Calculated properties

Compound  Symmetry  Method  Remark  Result
NaLaAuBi  #216  MGGAC  doubtful  me* 0.16 m_e
CaIrSn₃  #107  GGA-PBEsol  without LO-TO splitting  highest-frequency Γ mode without LO–TO splitting 216 1/cm